DFT results

(H3S)(BF4) (No. 2)
functional: r2SCAN+rVV10
formation energy: -1.8 eV atom⁻¹

Rb2(SH)Br (No. 11)
functional: r2SCAN+rVV10
density-of-states mass of conduction electrons: 0.39 m_e
effective DOS Nc (T = 300 K): 6.1e+18 cm^-3
splitting between the lowest and second-lowest conduction bands: 0.73 eV
effective mass of holes: 6.0 m_e
m*_DOS,h: 5.4 m_e
effective density of states at the valence band edge at 300 K: 3.1e+20 cm^-3

ScPO4 (No. 181)
functional: r²SCAN
energy above the hull (EAH): 156 meV/atom
atomisation energy per atom: 6.14 eV atom⁻¹
density: 2.17 g/cm^3
experiment: ScPO4 (tetragonal, I41/amd): density = 3.7 g/cm³

La3Au4Ga2 (No. 12)
functional: r²SCAN
avg. Bader charge (La): 1.60 e
avg. Bader charge (Au): -1.16 e
avg. Bader charge (Ga): -0.08 e